Simulation summary

Within PBEsol, a neutral vacant Cu site (Va$_{Cu}$) (next to 2 Cu and 6 Sn) in AuCu$_{6}$Sn$_{5}$ (space group Pm, No. 6) (relative to the pure elements, supercell of 24 atoms) is found to have a formation energy of 0.51 eV.